First-principles data

We ran ωB97M-V/C-PCM//B3LYP-D4 on the oxidative attack of H₂O₂ on the Ga–As bond of the Ga(OH)₂(H₂O)–AsH₂ cluster model of GaAs in water (2 extra explicit H2O, [etchant] = 1 M, multistep oxidation pathway) (remark: this method missed its lab check; probably too high, as this functional overestimates saddles with a long O-O bond; includes the metal's uptake of water; the metal may hold too few waters) and found that its Gibbs energy of the first transition state relative to the separated reactants (As-O forms, O-O breaks and 2 H transfers, 25 °C) is 103.3 kJ/mol.

When the phosphorus–vacancy pair moving on the silicon sublattice in B31 nickel monosilicide (path: the lowest for long-range travel) is calculated with RPBE (remark: a rival form or path lies close; not checked against measurements), the migration volume ΔVm = ∂Em/∂P is 5.5 Å3, the dE_m/dε for in-plane biaxial strain, (001) plane (ε > 0 in tension) is -72 meV/% and the strain coefficient of the migration energy under uniaxial tension along [100] is -47 meV/%.

When the gas-phase reaction TeHPh → Te + C6H6 is calculated with ωB97M(2)//PBE0-D3(BJ) (remark: not checked against measurements; the products need a change of spin), the Δ‡H at 298 K (one step) is 134.1 kJ mol⁻¹.

When an inhibitor layer of ethanol (bound by EtOH + OH* → C2H5O* + H2O) on amorphous Ta2O5 with 4.7 OH per nm² (1.27 nm² cell) is calculated with rev-vdW-DF2//r2SCAN+rVV10 (remark: r2SCAN+rVV10 missed its lab check on layers' densities and losses; one patch of a glass that a learned potential made; the slab has a lower form), the coverage at saturation, defined by site exhaustion or by further molecules gaining over 0.7 eV less than the first is 4.7 molecules per nm².

We ran DFT-PBEsol on the close-packed step with a square microfacet (A-step) on the N termination of the (111) surface of TiN (titanium nitride) in Fm3̄m, No. 225 (single-height step on vicinal (335) with 9.5 Å wide terraces, no reconstruction, PBEsol lowest-energy edge at midpoint chemical potentials, minimum coordination number 3 at N, N-deficient by 0.33 atoms per repeat unit with respect to the bulk and terraces, average for N sites with coordination number 3 within 2.53 Å) and found that its outward displacement from the bulk position normal to the vicinal surface is -0.20 angstrom and its average bond length change relative to bulk is -9.6 %.

We ran r2SCAN on HSE06 geometries on the v_Hf–v_O complex in monoclinic hafnia in P2₁/c, No. 14 (charge -3, spin 1/2, on the O site with 3 Hf at a mean 2.08 Å, about C1 symmetry, nucleus: Hf with 7 O at 2.05 to 2.25 Å, 3.37 Å from the atom with the most spin) (remark: hardly checked against measurements for such a metal; the orbital term is left out, and may be large; the isotropic part lacks core polarization) and found that its A_iso(¹⁷⁷Hf) is 22.2 MHz and its ¹⁷⁷Hf anisotropic hyperfine parameter b (A∥ = a + 2b) is -0.50 MHz.

We ran RPBE//rev-vdW-DF2 on the reaction cyclo[CH2CH2CH2CH2CH2]* → cyclo[CH2CH2CH2CH2CH]* + H* on Ni(111) (remark: not checked against measurements) and found that its surface reaction energy ΔE, each adsorbate in its own cell is 0.77 eV.

We ran r2SCAN+rVV10 on the reaction N-H* + PH3 → N-PH2* + H2 on amorphous Si2N2O with 1.7 NH2, 3.4 OH and 3.4 NH per nm² (1.18 nm² cell) (remark: one patch of a glass that a learned potential made; the slab has a lower form) and found that its Bader atomic charge of the N atom taking part in the reaction, at the transition state is -1.58 e and its Bader atomic charge of the P atom taking part in the reaction, at the transition state is 1.56 e.